First-principles data

MoS$_6$Te$_4$W$_4$ (Cm, no. 8), two-dimensional structure, 1 layer; MS0 (remark: doubtful); E$_{vac}$ − E$_{CBM}$ 3.52 eV